Calculated properties

Formula  Space group  System  Method  Result  experiment
Ti₅CrMn₆  Immm  pressure: 5 GPa  r²SCAN  mean atomic volume 12.3 Å3/atom  -
Sr₃RuFe₂O₉  P4/mmm  -  HSE  largest local magnetic moment (spin contribution) 3.831 Bohr magnetons  -
GaAl₄BP₆  P3m1  with the lattice vectors of GaAl₄BAs₆  HSEsol  theoretical minimum direct band gap 1.411 eV  -
ordered Sr₀.₅Ca₀.₅SO₄  R3̄  +0.8% uniaxial deformation along [0001]  WC  electron effective mass m* 0.50 m_e  -
ZrNbSe3Te  Pm  -3% biaxial strain in the (001) plane  HSE  mean density of states in a window of roughly ±0.4 eV centred on E_F 0.381 states/eV per atom  -
zinc iodide (ZnI₂)  R3̄m  -  LDA (VWN)  theoretical band gap 1.65 eV  ZnI2 (I41/acd): band gap 4.75 eV
CsCoS₂  Immm  -2.25% equibiaxial strain in (100)  SOGGA  theoretical band gap 0.00 eV  -
scheelite-type BaMoO4  I41/a  -  evGW0@r2SCAN  theoretical band gap 6.96 eV  optical gap 4.3 eV (scheelite, powder, solid-state synthesis at 900 C, crystallite size 154 nm, UV-Vis absorption)